Crystal & Symmetry & System & Functional & Effective mass of electrons [m_0] \\
\hline
ordered In0.5Ga0.5N & Cm & -1.5% uniaxial deformation along [001] & revPBE+D3(BJ) & 0.08 \\